{"compound": "Zr3TaN4", "space_group": "R-3m", "method": "DFT (r2SCAN)", "net magnetic moment μ [Bohr magnetons per atom]": 0.0}
{"compound": "tetragonal Mn4CrB3", "space_group": "I4/mcm", "method": "DFT (r2SCAN)", "net magnetic moment μ [Bohr magnetons per atom]": 0.9}
{"compound": "tetragonal GaCu3O6", "space_group": "I4_1/amd", "method": "DFT (r2SCAN)", "net magnetic moment μ [Bohr magnetons per atom]": 0.0}
{"compound": "Y3Co6Al2", "space_group": "Im-3m", "method": "DFT (r2SCAN)", "net magnetic moment μ [Bohr magnetons per atom]": 0.6}